Calculated properties

According to LAK on r²SCAN geometries, an O atom (bonded to 3 In and 1 Zn; 3.64 Å from the defect) at an O vacancy (charge +2; the missing O was bonded to 4 In; nearest metals In at 2.2 Å, In at 2.5 Å, In at 2.5 Å, In at 2.6 Å and In at 3.1 Å) in amorphous In-Ga-Zn oxide (In:Ga:Zn = 4:1:1) (remark: such values missed their lab check; a learned potential made the glass) has a nuclear quadrupole coupling constant C_Q of ¹⁷O of -2.50 MHz.
At the HSE06 level, a Ga dangling bond (backed by three N) with added SH near the interface of SiO2 on the polar faces of GaN (0.7 Å into the GaN from interface 1, the Ga face, (0001), of GaN against SiO2) (remark: one site in one model; the site was built around H, so may be tight; a lower structure may be missing; a nearby site is lower; a lower state of another sort isn't counted; its depth differs with its charge; not checked against measurements) shows a free-radical SH binding energy (positive for binding), total charge +1 unchanged of 0.58 eV.
According to HSE06 ΔSCF on r²SCAN+rVV10 geometries, an N atom (in C4H12NSi; bonded to 2 C and Si) of the adsorbed product of the step O-H* + SiH2(NEt2)2 → O-SiH2(NEt2)* + HNEt2 on hydroxylated anatase TiO<sub>2</sub>(001) slab with 4.7 terminally bound OH per nm² of surface (coverage 0.78 per nm²) (remark: not checked against measurements; the real surface's full reconstruction is left out; the product may have lower forms) has a core-level N 1s binding-energy shift relative to N bonded to 2 C and Si in gaseous SiH2(NEt2)2 of -0.17 eV.
At the HSE06 (partly with r²SCAN force constants) + T-matrix and Boltzmann transport level, Ga-site W in zinc-blende GaAs (neutral, 1 unpaired electron, 1e20 defects/cm³) (remark: the same calculation in r2SCAN missed its lab check; leaves out scattering by the defect's spin or reorientation; from a small supercell, whose images affect the defect strongly; the force constants are rough) shows a phonon thermal conductivity at 300 K with mean free paths limited to 20 nm by boundary scattering of 6.01 W m⁻¹ K⁻¹, a phonon thermal conductivity at 300 K with mean free paths limited to 100 nm by boundary scattering of 11.8 W m⁻¹ K⁻¹ and a phonon thermal conductivity at 300 K with mean free paths limited to 1000 nm by boundary scattering of 20.0 W m⁻¹ K⁻¹.
At the RPBE//r²SCAN+rVV10 level, the ligand transfer F* + HCl → Cl* + HF, which hands Cl to a top Pb atom (originally bonded to 7 F) on β-PbF<sub>2</sub> (111) surface (1.35 nm² cell) (remark: not checked against measurements; may include a rearrangement of the surface; other bonds change too) shows a reaction energy ΔE = E(separated products) − E(separated reactants) of 0.83 eV.
According to PBEsol on HSE06 geometries, Cu on Ga's site with added H (charge -1; 3.7 Å into the amorphous InGaZnO4 from the interface; nearest its centre are Cu at 1.0 Å, H at 1.0 Å and O at 1.9 Å) in a stack of amorphous SiO2 on amorphous InGaZnO4 (model 2) (remark: atoms' shifts narrowly missed their lab check; one small model of the interface; includes a wider rearrangement of the stack; a lower structure may be missing) has a defect-induced initial-state O 1s core-level shift for one atom 1.9 Å from the defect center of 0.39 eV, a defect-induced initial-state O 1s core-level shift for one atom 2.0 Å from the defect center of 0.71 eV, a defect-induced initial-state O 1s core-level shift for one atom 2.2 Å from the defect center of 0.38 eV, a defect-induced initial-state Ga 2p core-level shift for one atom 2.7 Å from the defect center of 0.19 eV, a defect-induced initial-state O 1s core-level shift for one atom 2.8 Å from the defect center of 0.27 eV and a defect-induced initial-state Zn 2p core-level shift for one atom 2.9 Å from the defect center of 0.11 eV.
At the rev-vdW-DF2//r²SCAN+rVV10 level, the reaction N-H* + N-Si(SiCl3)Cl2* → (N)2Si(SiCl3)Cl* + HCl (later ligand exchange; following N-H* + Si2Cl6 → N-Si(SiCl3)Cl2* + HCl; the grafted Si is bonded to one NH of the surface; SiCl3 = trichlorosilyl) on β-phase Si<sub>3</sub>N<sub>4</sub>(0001) with surface group densities of 6.0 nm⁻² (NH<sub>2</sub>) and 6.0 nm⁻² (NH) (1.50 nm² cell) (remark: r2SCAN+rVV10 missed its lab check on barriers; may be largely strain; other bonds change too; the path ends above the lowest product, and the step's own rise may be far lower; the saddle may be that of another motion) shows an overall kinetic barrier for reaction and desorption (largest cumulative climb between any state and a later one) of 1.76 eV.
According to RPBE ΔSCF on r²SCAN+rVV10 geometries, a B atom (in BI; bonded to I, and to 3 Cu of the surface) of reacted BI3 (split into BI (on Cu) and 2 × I (on Cu)) on adsorbate-free Cu (111) facet (coverage 1.14 per nm²) (remark: its lab check passed, but had no case like this; other products may be lower) has a BE(B 1s) relative to the Fermi edge with single-line experimental calibration of 189.34 eV.
According to r²SCAN, P trapped at a vacancy of Rh in RhSi (Pnma) (P next to 5 Rh and 3 Si, one Si atom moved from its own site to a site of Rh, including the vacancy's formation, P taken from PH3 with release of H2, removed Rh referred to the pure element) (remark: not checked against measurements) has an E<sub>sol</sub> (no ZPE) of 3.13 eV and a ZPE-corrected solution energy of 2.95 eV.
According to r²SCAN, diffusion of the pair of substitutional Zr and a vacancy on Al sites along the Σ3 (112)[1-10] symmetric tilt grain boundary in L12 Al3Sc (remark: not checked against measurements) has a [1-10] migration barrier of 2.90 eV, a [11-1] migration barrier of 2.89 eV, a lowest activation energy for migration along the boundary minus that in the bulk of 1.73 eV and a migration barrier in the easiest direction minus the bulk's, plus the segregation energy of -0.77 eV.
According to rev-vdW-DF2//r²SCAN+rVV10, the etch reaction PdCl2(s) + 2 HI(g) → PdI2(g) + 2 HCl(g) of bulk PdCl2 (Pnnm) (remark: only r2SCAN+rVV10 has a lab check's verdict; another spin state is close in energy) has an overall reaction energy, normalized per atom removed of 1.40 eV.
At the DD-r²SCAN level, a substitutional In dopant in C (Fd-3m) (net spin 2 μB at charge +1 and 1 μB at charge 0) (remark: the carrier changes its orbital on the way; such barriers missed their lab check, and real ones can be far lower) shows a non-radiative hole-capture barrier by Marcus theory, starting from charge state 0 of 0.58 eV.
At the HSE06 level, the Sb–vacancy pair (E center) in α-Ge (at the measured lattice, charge -2, spin 1/2, about Cs symmetry, nucleus: Ge with 3 Ge at 2.48 to 2.53 Å, with the most spin, mean of 2 alike) (remark: probably depends on the cell's size) shows a net spin within the atom's Voronoi cell of 0.159 electrons, a PAW-sphere s spin population of the atom of 0.042 electrons and a p-orbital spin population in the atom's PAW sphere of 0.062 electrons.
At the HSE06 level, Re on Ti's site in tetragonal SrTiO3 (I4/mcm) (charge 0, spin 3/2, about C4h symmetry, nucleus: Re with 6 O at 1.99 Å, part of the defect and with the most spin) (remark: transition-metal guests' couplings missed their lab check; some of the distortion may be the host's own; the orbital term is left out, and may be large) shows an anisotropic ¹⁸⁷Re hyperfine constant b (A∥ = a + 2b) of -0.16 MHz.
According to RPBE//rev-vdW-DF2, the reaction Ru(C2H5)Cp(CO)2* → Ru(CH3CH)Cp(CO)2* + H* on Ru(0001) precovered with 10.1 O per nm² (1.59 nm² cell) (remark: the barrier may be too high, as the path starts above the reactants' lowest state; any barrier to entering the layer is left out) has a saddle-point energy with respect to the gaseous reactant of 3.05 eV.
At the PBE0-D3(BJ) on r²SCAN+rVV10 geometries level, the reaction Si-CH3 + CH3OH → Si-OCH3 + CH4 of one molecule with one Si-CH3 bond in hydrogenated amorphous silicon carbide (a-SiC:H, 42 at.% H, Si<sub>40</sub>C<sub>44</sub>H<sub>60</sub> cell) (at one 1.88 Å bond picked as typical, with the attacked Si bonded to 4 C, and the leaving C to 3 H and 1 Si at angles of 106°, 108° and 120° to the bond) (remark: not checked against measurements; the glass is a bond-switching model) shows a reactant complex energy with respect to the isolated molecule and the empty glass of 0.31 eV.